First-principles data

[r2SCAN] Al_Ga with added H near the a-SiO2/a-InGaZnO4 interface, 2.6 Å from interface 1 on the amorphous InGaZnO4 side (remark: one site in one model; not checked against measurements): H binding energy relative to interstitial H 6.0 Å into a-InGaZnO4, positive if bound, E_F at the VBM of a-InGaZnO4 = 0.17 eV, binding energy relative to interstitial H 6.0 Å into amorphous InGaZnO4, bound positive, midgap Fermi level of amorphous InGaZnO4 = 0.17 eV, E_b(H) referenced to H interstitial 6.0 Å inside a-InGaZnO4, bound > 0, E_F = E_C of a-InGaZnO4 = 0.17 eV